r2SCAN+rVV10 predicts that γ-In2Se3 (10-10) has a surface energy of 0.49 J/m². r²SCAN predicts that YMgZn (0001) in P-62m has a surface energy of 1.12 J/m². r2SCAN+rVV10 predicts that the (001) surface of LiCeCuTe4 in P4/nmm has a surface energy of 0.16 J/m². r²SCAN gives the (110) surface of DyPd2Sn in Fm-3m a surface energy of 1.07 J/m². r²SCAN gives NbCoB2 (001) in Pnma a surface energy of 2.73 J/m². r²SCAN gives chalcopyrite ZnGeAs2 (102) a surface energy of 0.74 J/m². r2SCAN+rVV10 predicts that CaCdSeS (0001) in P3m1 (remark: may be polar) has a surface energy of 0.43 J/m². r²SCAN predicts that CeNiAl (21-31) in P-62m (ISPIN = 1) has a surface energy of 1.53 J/m². r2SCAN+rVV10 predicts that CuSnPTe (01-12) in R3m has a surface energy of 0.52 J/m². r²SCAN gives CaLa8Ir4 (310) in I4/m a surface energy of 0.59 J/m². r2SCAN+rVV10 predicts that the (110) surface of Tl2MnCl4 in I4/mmm (remark: may be polar) has a surface energy of 0.60 J/m². r²SCAN gives ZrNbCo4 (211) in F-43m a surface energy of 2.51 J/m². GGA-PBEsol gives the (20-1) surface of Y2GaSn in P21/m a surface energy of 1.18 J/m². r²SCAN predicts that the (101) surface of ScCoGe in Pnma has a surface energy of 1.43 J/m². r2SCAN+rVV10 predicts that PbHfO3 (010) in Amm2 has a surface energy of 1.55 J/m². r2SCAN+rVV10 predicts that the (102) surface of chalcopyrite LiInSe2 in I-42d has a surface energy of 0.59 J/m².